Sr6Bi2PSe (space group P21/c)
functional: r²SCAN+rVV10
EFG tensor eigenvalue Vzz for Bi: -14.8 ×10²¹ V/m²
(Vxx − Vyy)/Vzz at the Bi site: 0.56
abs(CQ) for Bi: 151 MHz
highest Bi NQR frequency: 24.5 MHz
EFG tensor eigenvalue Vzz for P: -2.06 ×10²¹ V/m²
(Vxx − Vyy)/Vzz at the P site: 0.81

C26H22N2O10S2 (space group #2)
functional: r²SCAN+rVV10
EFG tensor eigenvalue Vzz for N: 2.15 ×10²¹ V/m²
(Vxx − Vyy)/Vzz at the N site: 0.12
abs(CQ) for N: 1.06 MHz
highest N NQR frequency: 0.827 MHz
EFG tensor eigenvalue Vzz for S: 1.13 ×10²¹ V/m²
(Vxx − Vyy)/Vzz at the S site: 0.88

Ag2Sc2USe6 (space group #12)
functional: r²SCAN+rVV10
EFG tensor eigenvalue Vzz for Ag: -6.53 ×10²¹ V/m²
(Vxx − Vyy)/Vzz at the Ag site: 0.63
EFG tensor eigenvalue Vzz for Sc: 0.70 ×10²¹ V/m²
(Vxx − Vyy)/Vzz at the Sc site: 0.12
abs(CQ) for Sc: 3.70 MHz
highest Sc NQR frequency: 0.792 MHz

Y2CoGe (space group #38)
functional: r2SCAN meta-GGA
EFG tensor eigenvalue Vzz for Co: 5.31 ×10²¹ V/m²
(Vxx − Vyy)/Vzz at the Co site: 0.83
abs(CQ) for Co: 54.0 MHz
highest Co NQR frequency: 10.7 MHz
EFG tensor eigenvalue Vzz for Ge: 0.89 ×10²¹ V/m²
(Vxx − Vyy)/Vzz at the Ge site: 0.14

Ca4NiAg (space group C2/c)
functional: r2SCAN meta-GGA
EFG tensor eigenvalue Vzz for Ni: 1.30 ×10²¹ V/m²
(Vxx − Vyy)/Vzz at the Ni site: 0.18
abs(CQ) for Ni: 5.11 MHz
highest Ni NQR frequency: 2.57 MHz
EFG tensor eigenvalue Vzz for Ag: 2.41 ×10²¹ V/m²
(Vxx − Vyy)/Vzz at the Ag site: 0.74

CaNiCuSi2 (space group I-4m2)
functional: r2SCAN meta-GGA
EFG tensor eigenvalue Vzz for Si: 1.83 ×10²¹ V/m²
(Vxx − Vyy)/Vzz at the Si site: 0.53

Sr6Ca12Mg (space group R-3)
functional: r2SCAN meta-GGA
EFG tensor eigenvalue Vzz for Sr: 0.87 ×10²¹ V/m²
(Vxx − Vyy)/Vzz at the Sr site: 0.60
abs(CQ) for Sr: 6.43 MHz
highest Sr NQR frequency: 1.04 MHz
EFG tensor eigenvalue Vzz for Mg: -0.32 ×10²¹ V/m²
(Vxx − Vyy)/Vzz at the Mg site: 0.00

RbRhSeS (space group R3m)
functional: r2SCAN meta-GGA
EFG tensor eigenvalue Vzz for Rb: -7.96 ×10²¹ V/m²
(Vxx − Vyy)/Vzz at the Rb site: 0.00
abs(CQ) for Rb: 25.7 MHz
highest Rb NQR frequency: 12.9 MHz
EFG tensor eigenvalue Vzz for Rh: 1.28 ×10²¹ V/m²
(Vxx − Vyy)/Vzz at the Rh site: 0.00